Simulation summary

1. Ni$_2$Ir$_2$Pt (space group I4/mmm): r2SCAN energy of the lowest non-ferromagnetic order relative to the ferromagnetic state -13 meV per magnetic atom
2. Nb$_6$InSb (space group Pm-3): r2SCAN (remark: the magnetic order is undecided) energy of the lowest non-ferromagnetic order relative to the ferromagnetic state 0.4 meV per magnetic atom
3. Ni$_4$MnO$_5$ (space group R-3m): r2SCAN+U energy of the lowest non-ferromagnetic order relative to the ferromagnetic state -105 meV per magnetic atom
4. HgNiMn$_2$O$_6$ (space group R-3): r2SCAN+U (remark: the magnetic order is undecided) energy of the lowest non-ferromagnetic order relative to the ferromagnetic state -36 meV per magnetic atom
5. KFe(SeO$_3$)$_2$ (space group P-3m1): r2SCAN+U energy of the lowest non-ferromagnetic order relative to the ferromagnetic state -20 meV per magnetic atom
6. CoRuSi$_2$ (space group P2$_1$): r2SCAN (remark: the magnetic order is undecided) energy of the lowest non-ferromagnetic order relative to the ferromagnetic state -1 meV per magnetic atom
7. Li$_3$Ag$_4$Fe$_2$Cr$_3$O$_{16}$ (space group Cm): r2SCAN+U (remark: the magnetic order is undecided) energy of the lowest non-ferromagnetic order relative to the ferromagnetic state -152 meV per magnetic atom
8. NbCo (space group Pm-3m): r2SCAN energy of the lowest non-ferromagnetic order relative to the ferromagnetic state 55 meV per magnetic atom